Calculated properties

gaseous ZrCl4(C2H4)⁻, doublet, anion of: tetrachloro(ethylene)zirconium by ωB97X-D3(BJ) → θ_min(Cl–Zr–Cl) 92 degrees, max. bond angle Cl-Zr-Cl 170 degrees